First-principles data

Crystal	Space group	System	Functional	Result
ClHgI	I2$_{1}$2$_{1}$2$_{1}$	-	HSE06+D3	density 5.88 g/cm³; energy relative to the most stable decomposition products 41 meV atom⁻¹
CdZr(BO3)2	R-3	gap: G0W0	the Bethe-Salpeter equation (on r2SCAN's bands, from G0W0's gap)	calculated E$_{opt}$ (lowest bright exciton, QP gap from G0W0) 5.94 eV
CaGa2Al2	I4/mmm	element: Ca	PET-MAD, harmonic (on a structure that the potential relaxed and DFT didn't)	minimum optical mode frequency at Γ from a machine-learning force field (MLFF, imaginary modes negative) 66 cm^-1; MLIP highest zone-center phonon frequency without the non-analytical correction 301 cm^-1; lowest cell-doubling zone-boundary phonon frequency (MLIP, imaginary modes shown as negative) 51 cm^-1; MLIP minimum phonon frequency ω$_{min}$ (negative if imaginary, otherwise 0) 0 cm^-1; maximum phonon frequency (machine-learning potential) 311 cm^-1; ⟨ω$_{ph}$⟩ (ML potential) 184 cm^-1
tantalum oxide phosphate (TaO(PO$_{4}$))	Cc	-	r2SCAN	static dielectric constant ε$_{0}$ 54.7